| crystal | space group | theory | result |
|---|---|---|---|
| Pd6Cu3In | #11 | r²SCAN | electrons per atom (filled shells, In 5p) 2.0; band centre from the Fermi level (filled shells, In 5p) -3.83 eV |
| La2SF4 | P42/mnm | r²SCAN | electrons per atom (filled shells, F 2p) 5.5; band centre from the valence band top (filled shells, F 2p) -3.73 eV |
| ZnScRhO4 | Imma | r²SCAN | electrons per atom (filled shells, Zn 3d) 9.9; band centre from the valence band top (filled shells, Zn 3d) -5.85 eV; electrons per atom (filled shells, Sc 3d) 1.2; band centre from the valence band top (filled shells, Sc 3d) -4.48 eV; electrons per atom (filled shells, Rh 4d) 7.3; band centre from the valence band top (filled shells, Rh 4d) -2.54 eV |
| Ba2PtAuAl4 | Amm2 | r²SCAN | electrons per atom (filled shells, Ba 5p) 6.0; band centre from the Fermi level (filled shells, Ba 5p) -13.87 eV; electrons per atom (filled shells, Pt 5d) 9.1; band centre from the Fermi level (filled shells, Pt 5d) -3.95 eV; electrons per atom (filled shells, Au 5d) 9.6; band centre from the Fermi level (filled shells, Au 5d) -5.69 eV |
| Ba2SrCu2HgO6 | #123 | r2SCAN+U | electrons per atom (filled shells, Ba 5p) 5.9; band centre from the valence band top (filled shells, Ba 5p) -11.52 eV; electrons per atom (filled shells, Cu 3d) 9.3; band centre from the valence band top (filled shells, Cu 3d) -3.97 eV; electrons per atom (filled shells, Hg 5d) 9.6; band centre from the valence band top (filled shells, Hg 5d) -7.65 eV |
| Co3GaSn5 | #12 | r²SCAN | electrons per atom (filled shells, Co 3d) 8.0; band centre from the Fermi level (filled shells, Co 3d) -1.77 eV; electrons per atom (filled shells, Ga 4s) 1.4; band centre from the Fermi level (filled shells, Ga 4s) -5.59 eV; electrons per atom (filled shells, Ga 4p) 2.0; band centre from the Fermi level (filled shells, Ga 4p) -3.01 eV |
| MgThUO6 | P-31c | r²SCAN | electrons per atom (filled shells, U 5f) 2.4; band centre from the valence band top (filled shells, U 5f) -1.94 eV; electrons per atom (filled shells, O 2p) 4.7; band centre from the valence band top (filled shells, O 2p) -2.13 eV |
| C18H13BF2N2O3 | P-1 | r2SCAN+rVV10 | electrons per atom (filled shells, C 2p) 2.7; band centre from the valence band top (filled shells, C 2p) -4.93 eV; electrons per atom (filled shells, H 1s) 0.7; band centre from the valence band top (filled shells, H 1s) -5.86 eV; electrons per atom (filled shells, B 2p) 1.1; band centre from the valence band top (filled shells, B 2p) -6.91 eV |
| Y3ZrN4 | Cmmm | r²SCAN | electrons per atom (filled shells, Y 4d) 1.5; band centre from the Fermi level (filled shells, Y 4d) -3.71 eV; electrons per atom (filled shells, Zr 4d) 2.2; band centre from the Fermi level (filled shells, Zr 4d) -3.96 eV; electrons per atom (filled shells, N 2p) 4.2; band centre from the Fermi level (filled shells, N 2p) -3.79 eV |
| ScVO2Br2 | #25 | r2SCAN+U+rVV10 | electrons per atom (filled shells, Sc 3d) 1.3; band centre from the valence band top (filled shells, Sc 3d) -3.81 eV; electrons per atom (filled shells, V 3d) 3.2; band centre from the valence band top (filled shells, V 3d) -2.24 eV; electrons per atom (filled shells, O 2p) 5.0; band centre from the valence band top (filled shells, O 2p) -4.12 eV |
| SrPd2GaAl | P4/nmm | r²SCAN | electrons per atom (filled shells, Pd 4d) 9.4; band centre from the Fermi level (filled shells, Pd 4d) -3.49 eV; electrons per atom (filled shells, Ga 4s) 1.3; band centre from the Fermi level (filled shells, Ga 4s) -6.25 eV; electrons per atom (filled shells, Ga 4p) 2.2; band centre from the Fermi level (filled shells, Ga 4p) -2.72 eV |
| BaSr2Ga2 | #36 | r2SCAN+rVV10 | electrons per atom (filled shells, Ba 5p) 6.0; band centre from the Fermi level (filled shells, Ba 5p) -14.19 eV; electrons per atom (filled shells, Ga 4s) 1.4; band centre from the Fermi level (filled shells, Ga 4s) -5.75 eV; electrons per atom (filled shells, Ga 4p) 2.9; band centre from the Fermi level (filled shells, Ga 4p) -1.41 eV |